Simulation summary

| compound | space group | system | functional | remark | result |
|---|---|---|---|---|---|
| wurtzite aluminum nitride | - | Ni-on-Al substitution, charge -1, spin 1, about Cs symmetry, nucleus: Al with 4 N at 1.89 to 1.90 Å, 4.95 Å from the atom with the most spin | DFT-HSE06 | the isotropic part lacks core polarization | principal ²⁷Al hyperfine coupling of smallest magnitude 1.17 MHz; intermediate-magnitude principal component of A(²⁷Al) 1.18 MHz; ²⁷Al principal hyperfine constant Aii (largest in magnitude) 2.15 MHz |
| m-hafnium oxide | - | In-F pair (In(Hf)–F(O)), lowest-energy configuration for each charge state | HSEsol | not checked against measurements | (+/0) charge transition level above the VBM 0.29 eV; pressure coefficient of ε(+1/0) − EV 4 meV/GPa; pressure dependence of the (+1/0) level depth below EC, d(EC − ET)/dP 8 meV/GPa |
| the reaction Ni(iPr-amd)2* → Ni(iPr-amd)* + iPr-amd* on Ni/Si-terminated NiSi(111) precovered with 1.3 N(CH3)2 per nm² | - | 1.54 nm² cell, iPr-amd: N,N'-diisopropylacetamidinate | RPBE//rev-vdW-DF2 | the surface itself rearranges; the layer rearranges into a higher form than its reference, and a lower one may exist; DFT didn't follow the whole path | apparent activation energy relative to the gas-phase reactant 1.86 eV |
| single Pt atom adsorbed at a close-packed step of Ni(100) | - | - | r2SCAN+rVV10 | this method missed its lab check on metal adatoms | adsorption energy at the step foot, relative to the free atom (negative = bound) -6.249 eV |
| rock salt Zn0.67Mg0.33O with Se on 8.33% of the anion sites | - | stress-free, Zn32Mg16O44Se4 SQS supercell, one configuration | r2SCAN+rVV10 | - | volume/cation 20.82 Å3 |
| isolated Sb adatom at the B-type step (triangular microfacet) on Rh(111) | - | - | transition-state theory on PBEsol | the same calculation in r2SCAN+rVV10 missed its lab check on barriers | single-path rate of terrace migration by hopping at 25 °C 2.2e+08 s⁻¹; single-path rate of terrace migration by hopping at 100 °C 1.4e+09 s⁻¹; single-path rate of terrace migration by hopping at 250 °C 1.1e+10 s⁻¹; single-path rate of terrace migration by hopping at 400 °C 3.5e+10 s⁻¹ |
| copper (Cu) | Fm-3m, cubic | (111) cleavage through a layer of substitutional In on Cu sites, 6.03 In atoms/nm² (1 per 3 primitive surface cells), charge-neutral supercell, cleaved between atomic layers 2.06 Å apart | r2SCAN+rVV10 on r2SCAN geometries | the same calculation in r2SCAN missed its lab check | relaxed ΔW_sep per In atom (bulk-to-surface E_seg, negative if embrittling) -1.29 eV; relative change in relaxed work of separation with respect to the pure crystal -33.3 % |
| CH2 adsorbed on Si-terminated IrSi(011) (axes b < a < c) precovered with 8.9 CH3 per nm² | - | 1.57 nm² cell | rev-vdW-DF2 | the layer has a lower arrangement that the search missed | total net Bader charge summed over the adsorbate atoms -0.25 e; ΔΦ_ads -0.03 eV; maximum harmonic vibrational wavenumber of the adsorbate 3063 cm⁻¹ |
| first transition state for oxidising the Si-Si bond of the cluster Si(SiH3)(OH)2-SiH3 (modelling silicon) with H2O2 in water | - | 1 further explicit water, etchant at 1 mol/L, multistep oxidation; at this point: Si-O forms and 2 H transfers | B3LYP-D4/C-PCM | - | r(Si–Si_leaving) 2.370 Å; imaginary frequency magnitude 267 cm⁻¹; internuclear distance of the nascent Si–O bond 1.898 Å; angle θ between the incipient bond and the bond to the leaving group (LG) 83 degrees |
| ordinary near-interface N atom in the Si4O5N2/Si(001) system | - | 0.6 Å into the Si from interface 1, total charge +1, reaction: H in a bond of the channel → H on the interface's N | r2SCAN + harmonic transition-state theory | one path at one site in one model; only H's modes are counted; no tunnelling; not checked against measurements | factor by which the forward reaction is faster with hydrogen than with deuterium at 125 °C 2.0; factor by which the forward reaction is faster with hydrogen than with deuterium at 400 °C 1.6 |
| ZnF2(110) surface with one added formula unit of ZnF2 | - | reaction Zn(Me2amd)* + F* + H(Me2amd)(g) → Zn(Me2amd)2* + HF(g) (Me2amd = N,N'-dimethylacetamidinate) at the added Zn atom (originally bonded to 5 F), 1.65 nm² supercell | rev-vdW-DF2//r2SCAN+rVV10 | not checked against measurements | reaction energy for uptake of the ligand -0.36 eV |
| reaction Co(iPr-dad)2* → Co(CH3CH(CH3)NCHCNCH(CH3)CH3)(iPr-dad)* + H* on Co/Si-terminated CoSi(100) precovered with 3.8 I per nm² | - | 1.56 nm² cell, iPr-dad: 1,4-diisopropyl-1,4-diazabutadiene | harmonic transition-state theory on r2SCAN+rVV10//rev-vdW-DF2 | the same calculation in rev-vdW-DF2 missed its lab check on clean surfaces' barriers; the energy of spin polarization is rev-vdW-DF2's; the search may have missed a lower arrangement of the layer; the slab's lower magnetic state isn't used; may be too fast, as any rise to the separated fragments isn't counted | log10 of the forward rate coefficient in s⁻¹ at 200 °C 4.1; log10 of the forward rate coefficient in s⁻¹ at 300 °C 5.7; log10 of the forward rate coefficient in s⁻¹ at 400 °C 6.9 |
| monoclinic β polymorph of Ga2O3 (C2/m) with Ga-site Te doping (site fraction 4.17%, dopant density 1.6×10²¹/cm³) | - | periodic supercell, dopant charge state q = 0, site next to 6 O, undoped r2SCAN cell parameters, site point group m, SOC not included | HSE06 on r2SCAN geometries | not checked against measurements; another form is close in energy, and other methods may prefer it | valence-band shift ΔEv relative to the undoped crystal, aligned at the host cores -0.030 eV; spectral weight PKm(k) of the valence band edge state 92 %; Te character at the top of the valence band 0.1 %; energy of the minority-spin valence band edge relative to the majority-spin edge 0.017 eV |
| ruthenium deposition on Ru(10-15) via successive (η6-PhEt)Ru(η4-butadiene) and NH3 thermal ALD half-cycles | - | doses: 10 Pa for 2 s then 100 Pa for 10 s, with 5 s purges, PhEt: ethylbenzene | a mean-field microkinetic model on RPBE//rev-vdW-DF2 (worse than guessing on published processes) | this model missed its lab check; every site acts as a step edge in the model; the precursor already loosens a ligand as it lands; the model has no sink for the precursor's carbon, so any that stays limits growth; self-limited growth, with solid C favoured | net growth per cycle of ruthenium at a deposition temperature of 300 °C 0.20 atoms/nm² |
| Pt(CH2CHCH2)* + O* -> Pt(CH2CHCH)* + OH* on Pt (111) | - | - | RPBE//rev-vdW-DF2 | this method puts whole depositions too far uphill | reaction energy for separately adsorbed reactants and products 0.47 eV |
| 4H-SiC | P63mc | vanadium (V, which isn't a vacancy) on Si's site next to interstitial F, in its lowest form at each charge | DFT-HSE06 | not checked against measurements | (-/2-) charge transition level above the VBM 2.37 eV; pressure coefficient of ε(-1/-2) − EV 15 meV/GPa; pressure dependence of the (-1/-2) level depth below EC, d(EC − ET)/dP -13 meV/GPa |
| macedonite (lead titanate) | - | K interstitial | DFT-HSE06 | a lower state may be missing; the host's gap is unsure; this method missed its lab check | (+/0) charge transition level above the VBM 2.75 eV; (+/0) charge transition level below the CBM 0.37 eV |
| unsupported 6-cation-layer (001) slab cleaved from ferroelectric o-Hf0.5Zr0.5O2 (Pca21) | - | c as polar axis, alternating Hf and Zr planes, 1×2 cell, positive face terminated by 2 OH⁻ and negative face by 2 H⁺, 2 In for Hf with 1 O vacancy per cell of 53 Å², dopants in the mid-slab layers | PBEsol on r2SCAN+rVV10 geometries | not checked against measurements; includes a rearrangement of a face | In solution energy with bixbyite In2O3 as the In source and monoclinic HfO2 as the sink 0.204 eV per In |
| cubic yttrium oxide | Ia-3, cubic | vacancy-Si pair (Va(Y)–Si(Y)), charge -1, spin 1/2, on the Y site with 6 O at a mean 2.28 Å and the Y site with 6 O at a mean 2.28 Å, about C1 symmetry, nucleus: O with 2 Y at 2.19 to 2.21 Å, with the most spin | r2SCAN on HSE06 geometries | this charge is never the stable one; in a test radical the isotropic part was over 25% off the all-electron value | isotropic ¹⁷O HFCC -88.7 MHz; axial component of the ¹⁷O hyperfine tensor, (A∥ − A_iso)/2 -124 MHz |
| non-crystalline In2O3 | - | reaction In-O + H2 → In-H + H-O of one molecule with one In-O bond, one site picked for a low TS, d(In–O) = 2.11 Å, CN(attacked In) = 5 O, CN(leaving O) = 4 In, ∠In–O–In = 105°, 109°, 121° to the bond | PBE0-D3(BJ) on r2SCAN+rVV10 geometries | a learned potential made the glass | computed Γ-point band gap of the cell before the molecule is introduced 2.84 eV |
| non-crystalline In–Ga–Zn oxide with [In]:[Ga]:[Zn] = 3:1:1 | - | Ga atom (bonded to 5 O at 1.87 to 2.05 Å), defect-free, melt-quenched sample 7 | HSE06 on r2SCAN geometries | such values missed their lab check; a learned potential made the glass | C_Q(⁷¹Ga) 15.5 MHz |
| bond-breaking step that turns adsorbed Hf(NH)Cl2 into adsorbed Hf(NH)Cl plus chlorine adatom on Hf/N-terminated HfN(100) | - | - | harmonic transition-state theory on r2SCAN+rVV10//rev-vdW-DF2 | the same calculation in rev-vdW-DF2 missed its lab check on barriers | log10 of the forward rate coefficient in s⁻¹ at 200 °C 6.5; log10 of the forward rate coefficient in s⁻¹ at 300 °C 7.6; log10 of the forward rate coefficient in s⁻¹ at 400 °C 8.4; log10 kb (s⁻¹ per site, unit coverages) at 300 °C 6.8 |
| loss of neutral GaCl2 on electron ionization of gaseous GaCl2(NiPr2) to leave a rearranged NiPr2⁺ cation and 2 free electrons | - | - | B2GP-PLYP-D3(BJ)//ωB97X-D3(BJ) | not checked against measurements | thermochemical reaction threshold ΔE(0 K) 7.85 eV |
| non-crystalline In–Ga–Zn oxide with [In]:[Ga]:[Zn] = 5:1:3 | - | O atom (of a hydroxyl; neighbours Zn at 2.06 Å (which has 4 O), Zn at 2.09 Å (4 O), In at 2.27 Å (4 O); H at 0.987 Å; 0.99 Å from the defect) at an O vacancy holding two H (charge +2; as one H on metal and a hydroxyl; the missing O was bonded to 2 In, 1 Ga and 1 Zn; nearest metals In at 2.2 Å, Zn at 2.2 Å, In at 2.3 Å, Ga at 2.3 Å and In at 3.4 Å) | DFT-r2SCAN | such values missed their lab check; a learned potential made the glass | ¹⁷O quadrupolar coupling constant C_Q -4.83 MHz; quadrupole asymmetry parameter η 0.30 |